Computed values

Task: estimate the r²SCAN result for the (40-1) surface of Nb6Mn6ZnGaSi4 in C2/m.
Answer: surface energy per unit area 2.12 J/m2

Task: estimate the r²SCAN result for Mg6ReO8 in Fm-3m, #225.
Answer: largest local moment 1.44 μB, magnetization 0.00 T and magnetic energy difference ΔE = E_other − EFM (lowest-energy other order) -14 meV per magnetic atom

Task: estimate the r²SCAN result for InHf3N5 in Cmcm, #63.
Answer: magnetization M 0.00 μB per atom

Q: What does r2SCAN+rVV10 give for Co5SiP2 in P4/nmm, #129?
A: The cell volume per atom is 10.8 Å³/atom.

Task: estimate the r²SCAN result for FeGaAl in I4mm.
Answer: calculated electronic band gap 0.00 eV

Task: estimate the diffusion Monte Carlo on cohesion (with LDA's fixed nodes) result for Cs8TeSe3 in Pm.
Answer: DMC cohesive energy 2.70 eV/atom

Q: What does HSE give for K2CrMnH7 in Pca21?
A: The calculated electronic band gap is 2.46 eV.

Q: What does r²SCAN give for SrBi2NiSe5 in Pnma?
A: The density is 6.71 g/cc, the energy relative to competing phases is 61 meV per atom and the cohesive energy is 3.41 eV/atom.

Task: estimate the r2SCAN+U result for Ni2PdF6 in P42/mnm.
Answer: density 5.16 g/cc and energy relative to competing phases 16 meV per atom

Task: estimate the r²SCAN result for MoSi2-type OsAl2.
Answer: heat of formation -0.64 eV/atom

Task: estimate the r²SCAN result for CuSc2TaN4 in C2/m, #12.
Answer: density 6.64 g/cc, energy relative to competing phases 237 meV per atom and cohesive energy 6.16 eV/atom

Task: estimate the r²SCAN result for YInN2 in P-3m1, #164.
Answer: heat of formation -0.72 eV/atom

Task: estimate the r2SCAN+rVV10 result for Ga2AlSbTe6 in P1, #1.
Answer: density 5.50 g/cc, energy relative to competing phases 20 meV per atom and cohesive energy 3.10 eV/atom

Q: What does r²SCAN give for ZnAl2SiO6 in Cmcm, #63?
A: The energy relative to competing phases is 42 meV per atom and the cohesive energy is 5.93 eV/atom.

Task: estimate the HSE06, with r2SCAN's spin-orbit correction result for ordered Mg0.5Zn0.5GeAs1.5P0.5 in P1, #1 (light: sun, lifetime: 1, gap: HSE06, bands: semilocal).
Answer: calculated bandgap of the PV cell absorber 1.42 eV

Q: What does r²SCAN give for a (102)-oriented BaYCu2O5 surface in P4/mmm, #123?
A: The work function is 5.13 eV.